crystal	space group	theory	remark	AuInTe2–AuInSe2 mixing energy (P1 endmembers as reference) [meV atom⁻¹]
Au2In2TeSe3	P1	HSE	doubtful: it includes the strain energy of another functional's geometry	0.559